Simulation summary

According to r²SCAN+rVV10, a free-standing (101) film of 8 cation layers cut from polar orthorhombic (Pca21) Hf0.5Zr0.5O2 (polar axis c, Hf and Zr in alternate planes, with 1 × (O replaced by NH) on each face per 37 Å² cell) (remark: not checked against measurements) has a spacing between cation layers 7 and 8 (counted from the polarization's positive face) of 1.572 Å. According to r²SCAN+rVV10, a slab model of the orthorhombic Pca21 HfO₂ (101) surface (free-standing, 8 cation layers) (Ps along c, 1 × (Cl⁻ on the + face, H⁺ on the − face) adsorbed per cell of area 36 Å²) (remark: not checked against measurements) has a spacing between cation layers 7 and 8 (counted from the polarization's positive face) of 1.614 Å. At the r²SCAN+rVV10 level, a slab model of the orthorhombic Pca21 ZrO₂ (011) surface (free-standing, 8 cation layers) (polarization along c, HF adsorbed on both sides, 1 per side per 38 Å² surface cell) (remark: not checked against measurements; it may have no barrier to the lower form; only metastable) shows a spacing between cation layers 7 and 8 (counted from the polarization's positive face) of 1.591 Å. At the r²SCAN+rVV10 level, free-standing TiO₂ in the rutile structure (P42/mnm, (100) slab, thickness = 10 cation layers) (bare surfaces) (remark: not checked against measurements) shows a spacing between cation layers 7 and 8 (counted from the face with the higher vacuum level) of 2.275 Å, a spacing between cation layers 8 and 9 (counted from the face with the higher vacuum level) of 2.333 Å and a spacing between cation layers 9 and 10 (counted from the face with the higher vacuum level) of 2.239 Å.